First-principles data

Crystal & Symmetry & System & Method & Remark & Density of states at the Fermi level [states/(eV atom)] \\
\hline
CoAl & Pm$\bar{3}$m, #221 & vacancies created by randomly removing Al atoms, 11.8 per 100 lattice sites, i.e. 24% of the Al sublattice, ferromagnetic initialization & r²SCAN on PBEsol geometries & not fully relaxed; this functional tends to overestimate metals' moments & 0.48 \\
Co & Fm$\bar{3}$m, #225 & free-standing (110) nanofilm (thickness 1.1 nm), 9-layer slab & GGA-PBEsol & a lower magnetic state may have been missed & 1.18 \\